Simulation summary

wurtzite GaN (P63mc), N_i–Al_Ga complex, q = -1 by DFT-r2SCAN (remark: such values missed their lab check) => N 1s BE shift vs. defect-free bulk in the initial-state approximation (single atom 3.2 Å from the defect centre, higher-valued of 2 environments at this distance) -0.48 eV, N 1s binding energy shift relative to defect-free bulk in the initial-state approximation (single atom 3.3 Å from the defect centre) -0.50 eV
wurtzite AlN, vanadium at the aluminum position, q = +2 by DFT-r2SCAN (remark: such values missed their lab check) => N 1s BE(defective) − BE(pristine), initial state only, 3-atom mean for the lower-valued of 2 kinds of site at 1.8 Å from the defect centre 2.36 eV, N 1s BE shift vs. defect-free bulk in the initial-state approximation (single atom 1.8 Å from the defect centre, higher-valued of 2 environments at this distance) 2.44 eV, N 1s binding energy shift relative to defect-free bulk in the initial-state approximation (single atom 3.1 Å from the defect centre) 1.04 eV
β-Si3N4 (P63/m), Se_N, charge state +1, at the N site coordinated by 3 Si at 1.73–1.74 Å by DFT-r2SCAN (remark: such values missed their lab check) => N 1s binding-energy shift from the defect-free crystal in the initial-state approximation (average of 2 atoms 2.7 Å from the defect center) 0.51 eV, N 1s binding-energy shift from the defect-free crystal in the initial-state approximation (average of 2 atoms 2.9 Å from the defect center) 0.41 eV, N 1s binding-energy shift from the defect-free crystal in the initial-state approximation (average of 2 atoms 3.0 Å from the defect center) 0.61 eV, N 1s binding energy shift relative to defect-free bulk in the initial-state approximation (single atom 3.1 Å from the defect centre) 0.61 eV, N 1s binding-energy shift from the defect-free crystal in the initial-state approximation (average of 2 atoms 3.4 Å from the defect center) 0.69 eV, N 1s binding energy shift relative to defect-free bulk in the initial-state approximation (single atom 4.4 Å from the defect centre) 1.60 eV
BN (F-43m), interstitial H next to interstitial H, charge 0 by DFT-r2SCAN (remark: such values missed their lab check) => N 1s binding-energy shift from the defect-free crystal in the initial-state approximation (average of 3 atoms 1.5 Å from the defect center) 0.07 eV, N 1s binding energy shift relative to defect-free bulk in the initial-state approximation (single atom 2.3 Å from the defect centre) 0.28 eV, N 1s binding-energy shift from the defect-free crystal in the initial-state approximation (average of 3 atoms 2.7 Å from the defect center) -0.08 eV
sinoite (Si2N2O), H_i–F_O complex, q = -2 by DFT-r2SCAN (remark: such values missed their lab check) => N 1s binding energy shift relative to defect-free bulk in the initial-state approximation (single atom 2.3 Å from the defect centre) -2.15 eV, N 1s binding energy shift relative to defect-free bulk in the initial-state approximation (single atom 2.6 Å from the defect centre) -1.21 eV, N 1s binding-energy shift from the defect-free crystal in the initial-state approximation (average of 2 atoms 2.8 Å from the defect center) -1.96 eV, N 1s binding energy shift relative to defect-free bulk in the initial-state approximation (single atom 3.3 Å from the defect centre) -1.33 eV, N 1s binding energy shift relative to defect-free bulk in the initial-state approximation (single atom 3.4 Å from the defect centre) -1.50 eV, O 1s binding energy shift relative to defect-free bulk in the initial-state approximation (single atom 3.6 Å from the defect centre) -1.27 eV